Simulation summary

According to PBEsol+DMFT, a (110)-oriented surface of ordered Hf0.8Ti0.2N in No. 87 (10.0 Å thick film) has a max. long-lived d moment (PM state) of 0.163 μB, a highest instantaneous on-site magnetic moment of the d electrons of 1.441 μB and a QP mass enhancement of 1.081.